DFT results

| formula | system | theory | remark | result |
|---|---|---|---|---|
| amorphous In-Ga-Zn oxide (In:Ga:Zn = 1:1:2) | O atom (neighbours Zn at 1.93 Å (which has 4 O), In at 2.08 Å (5 O), In at 2.17 Å (6 O); 3.85 Å from the defect) at an O vacancy holding two H (charge 0; as two H on metals; the missing O was bonded to 3 In and 1 Zn; nearest metals In at 2.1 Å, Zn at 2.3 Å, In at 2.5 Å, In at 2.6 Å and Zn at 3.4 Å) | LAK on r2SCAN geometries | such values missed their lab check; a learned potential made the glass; includes a lasting rearrangement of the glass | quadrupole coupling C_Q of ¹⁷O 4.00 MHz; field-gradient asymmetry η 0.52 |
| gallium phosphide | Cl_P center, under the most favourable growth conditions for the dopant, Δμ_Cl = -1.82 eV and Δμ_P = -1.05 eV relative to the elemental phases | r2SCAN with HSE06 band edges | not checked against measurements | formation energy with Fermi level at valence band top (charge +2) -0.15 eV; formation energy with Fermi level at valence band top (charge +1) 1.33 eV; formation energy with Fermi level at valence band top (charge 0) 2.85 eV; formation energy with Fermi level at valence band top (charge -1) 5.01 eV; formation energy with Fermi level at valence band top (charge -2) 7.26 eV; formation energy with Fermi level in mid gap 2.11 eV |
| amorphous mixed oxide of indium, gallium and zinc in the atomic proportions 2:1:3 | In atom (neighbours O at 2.09, 2.13, 2.15, 2.15 and 2.23 Å; nearest metal Zn at 3.01 Å; 4.16 Å from the defect) at an O vacancy (charge +1; the missing O was bonded to 2 In, 1 Ga and 1 Zn; nearest metals In at 2.4 Å, In at 2.4 Å, Zn at 2.5 Å, Ga at 2.7 Å and Ga at 3.2 Å) | DFT (r2SCAN) | not checked against measurements; a learned potential made the glass; it may ionize in a larger cell; this method's Ga and In couplings were 30 to 70% too small in two measured radicals; the isotropic part lacks core polarization; this form is never the stable one in HSE06 | isotropic ¹¹⁵In hyperfine coupling 61.1 MHz; principal ¹¹⁵In hyperfine value (smallest in size) 59.1 MHz; principal ¹¹⁵In hyperfine value (middle in size) 59.8 MHz; principal ¹¹⁵In hyperfine value (largest in size) 64.3 MHz |
| amorphous In-Ga-Zn oxide (In:Ga:Zn = 10:1:1) | In atom (bonded to 6 O; 3.82 Å from the defect) at an O vacancy holding two H (charge 0; as two H on metals; the missing O was bonded to 3 In and 1 Zn; nearest metals In at 2.1 Å, In at 2.2 Å, Zn at 2.3 Å, In at 3.1 Å and In at 3.2 Å) | DFT (r2SCAN) | not checked against measurements; a learned potential made the glass; with the core hole its sign may differ | initial-state In 1s binding-energy shift (relative to its element's mean in the defect-free film) -0.32 eV; initial-state In 1s binding-energy shift (relative to the same atom without the defect) -0.29 eV |